Computed values

compound, space group, case, method, specific surface energy [J m-2]
β-MoB, "Cmcm, #63", (010) face, r²SCAN, 2.8
Hg₄BeSe₅, "I4̄, #82", (100) face, r²SCAN, 0.2
Cs₂In₄O₇, "P3̄1m, #162", (101̄0) face, r²SCAN+rVV10, 0.9
Na₄Sn₂Bi₅, "P2/m, #10", (201̄) face, r²SCAN+rVV10, 0.4
CaBeO₂, "P2₁2₁2₁, #19", (010) face, r²SCAN, 0.1
WNi₆Al, "P4/mmm, #123", "(001) face, non-spin-polarized", r²SCAN, 2.4
La₆HfO₁₂, "R3̄, #148", (314̄2) face, r²SCAN, 0.7
Ge₂Te₃, "P1, #1", (001) face, r²SCAN+D4, 0.1